Simulation summary

When ordered Cs₀.₇₅Na₀.₂₅Au in Pm-3m is calculated with PET-MAD-S 1.6 (machine-learned potential), the lowest optical phonon at the zone centre (negative if imaginary) is -51.02 cm⁻¹.